[r2SCAN] MnPdNi2 [#123], neutral missing Mn atom (v_Mn), 32-atom supercell: average DOS within approximately ±0.4 eV of the Fermi level = 0.734 states/eV per atom, near-EF spin polarization = -52.05 %, total spin magnetic moment of the cell = 40.16 μ_B, largest local spin magnetic moment μ_spin = 3.932 μ_B
[PBEsol+DMFT] Co2CuSn4 [#166]: largest long-lived d-shell local moment in the paramagnetic state = 0.143 μ_B, largest unscreened (instantaneous) d-shell local moment = 1.344 μ_B, QP mass enhancement = 1.280
[PBEsol] Cs2OsO2F4 [#12], neutral missing O atom (v_O), 36-atom supercell (remark: doubtful: differences from other cells or methods may come from unequal k-meshes, smearings or other settings): largest local spin magnetic moment μ_spin = 0.807 μ_B
[PBEsol] Ti3Mo5 [#12], (010) face, t_film = 4.5 Å: surface formation energy = 2.67 J/m²
[r2SCAN] TaPt6Al [P4/mmm], neutral Al-on-Pt antisite (next to 8 Pt and 4 Ta), 32-atom cell: average DOS within approximately ±0.4 eV of the Fermi level = 0.439 states/eV per atom
[HSE06] Ti10PdPt [#12]: average DOS within approximately ±0.4 eV of the Fermi level = 0.775 states/eV per atom, modulus of rigidity (Hill average) = 53.10 GPa, E_VRH = 141.7 GPa, Hill-averaged Poisson ratio = 0.334, polycrystalline longitudinal sound velocity = 5.689 km/s, polycrystalline transverse sound velocity = 2.838 km/s
[r2SCAN+rVV10] CrNi14Cu [#123], neutral missing Ni atom (v_Ni) (site 5 of 5), 32-atom supercell: average DOS within approximately ±0.4 eV of the Fermi level = 1.160 states/eV per atom, near-EF spin polarization = -46.14 %, total spin magnetic moment of the cell = 23.35 μ_B, largest local spin magnetic moment μ_spin = 2.765 μ_B
[EAM (force field)] Ag3Al [#187], (11-20) face, t_film = 8.7 Å: surface formation energy = 1.09 J/m²
[PBEsol] TiMo2SiC4 [#156], neutral missing Ti atom (v_Ti), 32-atom cell, chemical potentials of the pure elements: formation energy E_f = 5.78 eV
[HSE06] CrPt4Cu3 [#12], Au replacing Cu (Au_Cu) (next to 4 Cr and 8 Pt), 1/12 substitution (remark: doubtful: the average over energy may be far from the value at the Fermi level itself, and can even change the other way): near-EF spin polarization = 16.44 %
[DD-PBE0] Cs2AgNbS4 [P-1], Cd substituting for Ag, 1 in 4: computed largest energy gap near the Fermi level = 1.961 eV, total spin magnetic moment of the cell = 1 μ_B, largest local spin magnetic moment μ_spin = 0.682 μ_B
[r2SCAN] Ta2VO6 [#12], (010) face, t_film = 5.6 Å: largest local spin magnetic moment μ_spin = 2.355 μ_B